First-principles data

| Compound | Case | Functional | Remark | Result |
|---|---|---|---|---|
| bare CoSi2(111), ending in a Si-Co-Si trilayer | C atom (in C2H5; bonded to 2 H and C, and to Si of the surface; one of 2 alike) of reacted AlEt3 (split into C2H5Al (on Co and Si) and 2 × C2H5 (on Si)), coverage 0.91 per nm² | r2SCAN ΔSCF on r2SCAN+rVV10 geometries | its lab check passed, but had no case like this; other products may be lower | C 1s core-level binding energy relative to E<sub>F</sub> (calibrated against one experimental peak) 283.37 eV |
| AlN with dual cation substitution by Mg (25%) and Ti (25%) in the layered-hexagonal (h-BN-type) phase, layers held planar | stress-free, one quasi-random Al24Mg12Ti12N48 cell | r2SCAN+rVV10 | - | effective coordination number (ECN) of Al 4.6; average bond length l<sub>av</sub> of Al 1.962 Å; effective coordination number (ECN) of Mg 4.9; average bond length l<sub>av</sub> of Mg 2.096 Å; effective coordination number (ECN) of Ti 4.6; average bond length l<sub>av</sub> of Ti 1.978 Å |